First-principles data

r2SCAN+rVV10 gives Ag2CdO4Si (space group #33) a magnetization M of 0.00 Bohr magnetons per atom. r2SCAN+rVV10 predicts that HPSr2 (space group #225) has a magnetization M of 0.00 Bohr magnetons per atom. r2SCAN meta-GGA gives Cs3CuS4Ti (space group #5) a magnetization M of 0.00 Bohr magnetons per atom. r2SCAN meta-GGA gives SbSeS (space group P3m1) a magnetization M of 0.00 Bohr magnetons per atom. HSE06 hybrid DFT predicts that Ca2TiO4 (space group I4/mmm) has a magnetization M of 0.00 Bohr magnetons per atom. r2SCAN meta-GGA predicts that Br6In2Zr (space group #225) has a magnetization M of 0.00 Bohr magnetons per atom. r2SCAN meta-GGA gives tin(II) tungstate (space group #40) a magnetization M of 0.00 Bohr magnetons per atom. r2SCAN+rVV10 predicts that BeMo2Nb (space group #131) has a magnetization M of 0.00 Bohr magnetons per atom. r2SCAN+U gives CoInO3 (space group #161) a magnetization M of 0.00 Bohr magnetons per atom. r2SCAN+rVV10 gives BaPTe3 (space group P21/c) a magnetization M of 0.00 Bohr magnetons per atom. vdW-DF-cx gives Bi4O13Re2 (space group #4) a magnetization M of 0.00 Bohr magnetons per atom. r2SCAN+rVV10 gives BiLaO2Se (space group #123) a magnetization M of 0.00 Bohr magnetons per atom.